Simulation summary

Li4MnPdO6 (C2) by r2SCAN+U -> mean Bader basin volume V_Bader of Li 2.9 Å³, mean Bader basin volume V_Bader of Mn 6.5 Å³, mean Bader basin volume V_Bader of Pd 10.6 Å³, mean Bader basin volume V_Bader of O 12.5 Å³
AgPt2Te3 (P-3m1) by DFT (r2SCAN) -> mean Bader basin volume V_Bader of Ag 21.2 Å³, mean Bader basin volume V_Bader of Pt 21.9 Å³, mean Bader basin volume V_Bader of Te 27.5 Å³
La3CuSnS7 (P63) by DFT (r2SCAN) -> mean Bader basin volume V_Bader of La 20.9 Å³, mean Bader basin volume V_Bader of Cu 13.7 Å³, mean Bader basin volume V_Bader of Sn 16.8 Å³, mean Bader basin volume V_Bader of S 27.2 Å³
HgPu(SO4)2 (C2/m) by r2SCAN+rVV10 -> mean Bader basin volume V_Bader of Hg 32.4 Å³, mean Bader basin volume V_Bader of Pu 16.9 Å³, mean Bader basin volume V_Bader of S 3.6 Å³, mean Bader basin volume V_Bader of O 16.8 Å³
NbRh4Pt4 (I4/mmm) by DFT (r2SCAN) -> mean Bader basin volume V_Bader of Nb 11.2 Å³, mean Bader basin volume V_Bader of Rh 14.2 Å³, mean Bader basin volume V_Bader of Pt 16.1 Å³
CuNiTe2 (P-4m2) by r2SCAN+rVV10 -> mean Bader basin volume V_Bader of Cu 13.0 Å³, mean Bader basin volume V_Bader of Ni 13.4 Å³, mean Bader basin volume V_Bader of Te 29.7 Å³
CaMnO3 (I4/mcm) by r2SCAN+U -> mean Bader basin volume V_Bader of Ca 11.0 Å³, mean Bader basin volume V_Bader of Mn 6.4 Å³, mean Bader basin volume V_Bader of O 11.3 Å³
Zr6Sn2P (P-62m) by DFT (r2SCAN) -> mean Bader basin volume V_Bader of Zr 18.1 Å³, mean Bader basin volume V_Bader of Sn 30.7 Å³, mean Bader basin volume V_Bader of P 23.0 Å³
Ba5GaI5 (C2/m) by r2SCAN+rVV10 -> mean Bader basin volume V_Bader of Ba 32.0 Å³, mean Bader basin volume V_Bader of Ga 58.4 Å³, mean Bader basin volume V_Bader of I 57.2 Å³
Sr3CuFe2O9 (P-3m1) by r2SCAN+U -> mean Bader basin volume V_Bader of Sr 15.1 Å³, mean Bader basin volume V_Bader of Cu 7.6 Å³, mean Bader basin volume V_Bader of Fe 6.5 Å³, mean Bader basin volume V_Bader of O 11.7 Å³
Pb5SnSe6 (C2/m) by r2SCAN+rVV10 -> mean Bader basin volume V_Bader of Pb 25.6 Å³, mean Bader basin volume V_Bader of Sn 24.0 Å³, mean Bader basin volume V_Bader of Se 31.9 Å³
In4Se5S (C2/m) by r2SCAN+rVV10 -> mean Bader basin volume V_Bader of In 16.7 Å³, mean Bader basin volume V_Bader of Se 31.9 Å³, mean Bader basin volume V_Bader of S 24.6 Å³
Sr3Rh4Sb4 (I-43m) by DFT (r2SCAN) -> mean Bader basin volume V_Bader of Sr 20.2 Å³, mean Bader basin volume V_Bader of Rh 22.0 Å³, mean Bader basin volume V_Bader of Sb 29.7 Å³
FrCuAmS3 (Cmcm) by r2SCAN+rVV10 -> mean Bader basin volume V_Bader of Fr 40.0 Å³, mean Bader basin volume V_Bader of Cu 13.3 Å³, mean Bader basin volume V_Bader of Am 18.7 Å³, mean Bader basin volume V_Bader of S 29.3 Å³
Ra(OH)Br·2H2O (P4/nmm) by r2SCAN+rVV10 -> mean Bader basin volume V_Bader of Ra 28.9 Å³, mean Bader basin volume V_Bader of O 16.6 Å³, mean Bader basin volume V_Bader of H 1.8 Å³, mean Bader basin volume V_Bader of Br 38.5 Å³
Na2ThTe3 (C2/m) by r2SCAN+rVV10 -> mean Bader basin volume V_Bader of Na 10.2 Å³, mean Bader basin volume V_Bader of Th 23.9 Å³, mean Bader basin volume V_Bader of Te 51.0 Å³
PaHI6 (C2/m) by r2SCAN+rVV10 -> mean Bader basin volume V_Bader of Pa 20.9 Å³, mean Bader basin volume V_Bader of H 5.2 Å³, mean Bader basin volume V_Bader of I 48.7 Å³
MgAg5Zn6 (Immm) by DFT (r2SCAN) -> mean Bader basin volume V_Bader of Mg 6.0 Å³, mean Bader basin volume V_Bader of Ag 18.7 Å³, mean Bader basin volume V_Bader of Zn 14.8 Å³
FeB4 (P63/mmc) by DFT (r2SCAN) -> mean Bader basin volume V_Bader of Fe 9.2 Å³, mean Bader basin volume V_Bader of B 6.6 Å³
ZrSnSe3 (C2/m) by r2SCAN+rVV10 -> mean Bader basin volume V_Bader of Zr 13.7 Å³, mean Bader basin volume V_Bader of Sn 28.7 Å³, mean Bader basin volume V_Bader of Se 32.6 Å³
Y2Ni4Al3 (Cmce) by DFT (r2SCAN) -> mean Bader basin volume V_Bader of Y 14.9 Å³, mean Bader basin volume V_Bader of Ni 20.4 Å³, mean Bader basin volume V_Bader of Al 9.9 Å³
Ba3SeF3 (R-3) by r2SCAN+rVV10 -> mean Bader basin volume V_Bader of Ba 29.6 Å³, mean Bader basin volume V_Bader of Se 41.3 Å³, mean Bader basin volume V_Bader of F 17.6 Å³
CrFeCo14 (P4/mmm) by DFT (r2SCAN) -> mean Bader basin volume V_Bader of Cr 10.0 Å³, mean Bader basin volume V_Bader of Fe 10.5 Å³, mean Bader basin volume V_Bader of Co 11.1 Å³
C6H20BGaO (P-1) by r2SCAN+rVV10 -> mean Bader basin volume V_Bader of Ga 12.2 Å³, mean Bader basin volume V_Bader of H 7.6 Å³, mean Bader basin volume V_Bader of B 3.7 Å³, mean Bader basin volume V_Bader of C 10.4 Å³, mean Bader basin volume V_Bader of O 11.6 Å³
RhPd4Pt4 (I4/mmm) by DFT (r2SCAN) -> mean Bader basin volume V_Bader of Rh 13.7 Å³, mean Bader basin volume V_Bader of Pd 14.2 Å³, mean Bader basin volume V_Bader of Pt 16.1 Å³
Sc2Ni9In (R-3m) by DFT (r2SCAN) -> mean Bader basin volume V_Bader of Sc 10.4 Å³, mean Bader basin volume V_Bader of Ni 13.0 Å³, mean Bader basin volume V_Bader of In 17.0 Å³
Y3Au2In (P4/mmm) by DFT (r2SCAN) -> mean Bader basin volume V_Bader of Y 16.4 Å³, mean Bader basin volume V_Bader of Au 31.2 Å³, mean Bader basin volume V_Bader of In 33.6 Å³
mozartite CaMnSiO4(OH) by r2SCAN+U -> mean Bader basin volume V_Bader of Ca 11.6 Å³, mean Bader basin volume V_Bader of Mn 7.7 Å³, mean Bader basin volume V_Bader of H 1.1 Å³, mean Bader basin volume V_Bader of Si 2.9 Å³, mean Bader basin volume V_Bader of O 13.8 Å³
Zr2RhIr (Cmcm) by DFT (r2SCAN) -> mean Bader basin volume V_Bader of Zr 13.2 Å³, mean Bader basin volume V_Bader of Rh 21.1 Å³, mean Bader basin volume V_Bader of Ir 25.5 Å³
C21H14IN (P-1) by r2SCAN+rVV10 -> mean Bader basin volume V_Bader of C 10.8 Å³, mean Bader basin volume V_Bader of H 6.4 Å³, mean Bader basin volume V_Bader of N 22.2 Å³, mean Bader basin volume V_Bader of I 46.3 Å³
B2 HfRh by DFT (r2SCAN) -> mean Bader basin volume V_Bader of Hf 13.3 Å³, mean Bader basin volume V_Bader of Rh 21.2 Å³
Sr2Ag3ZnSn4 (P-4m2) by DFT (r2SCAN) -> mean Bader basin volume V_Bader of Sr 20.8 Å³, mean Bader basin volume V_Bader of Ag 24.9 Å³, mean Bader basin volume V_Bader of Zn 19.3 Å³, mean Bader basin volume V_Bader of Sn 29.0 Å³